LaZrTaN3 (P21/m), P substituting for N (4-fold site), 1 in 12 / PBEsol / density of states within about 0.4 eV of the Fermi level 0.330 states/eV per atom
ScHfCuGa (F-43m), (110) surface plane, 4.6 Å thin film / r2SCAN / spin polarisation near the Fermi level 56.29 %
Ta4Mo3 (P6/mmm) / r2SCAN / formation energy -0.02 eV/atom
Ag7Al (Fm-3m), Tl substituting for Al (TlAl), 1-in-4 replacement / r2SCAN+SOC (remark: doubtful: it includes the strain energy of another functional's geometry) / substitution energy 0.43 eV
Co2AuSi4 (R-3m), Cd substituting for Au (CdAu), 1-in-4 replacement / vdW-DF-C09 / density of states within about 0.4 eV of the Fermi level 0.369 states/eV per atom
Ca2MnO4 (dicalcium manganate) (Cmce), neutral O vacancy (VO) (6-fold site), vs. pure elements, 28 atoms/cell / HSE06 (remark: not the ground state; doubtful: it includes the strain energy of another functional's geometry) / formation energy 3.21 eV
Ba2AuO2Br (R-3m) / SCAN+rVV10 / mean electron effective mass 0.63 m_e
BeP2 (C2/c), Li substituting for Be (site 2 of 2), 1 in 8 / LDA / theoretical widest gap near the Fermi level 0.456 eV / theoretical gap between filled and empty levels 0.000 eV